DFT results

According to DFT-HSE06, an O vacancy near the interface of amorphous Al2O3 on amorphous SiO2 (3.2 Å into the amorphous Al2O3 from interface 2, at a site bonded to 3 Al) (remark: one site in one model; a metastable level; not converged with the cell's size; an unsure charge correction; a lower structure may be missing; this method missed its lab check; includes rebonding) has a vertical charge transition level above the VBM of amorphous Al₂O₃ (charge +1 → +2) of 1.32 eV, a structural relaxation energy after vertical charging, q = +1 to q = +2 of 2.83 eV and a configuration coordinate displacement ΔQ for the +2/+1 transition of 10.2 amu^½ Å.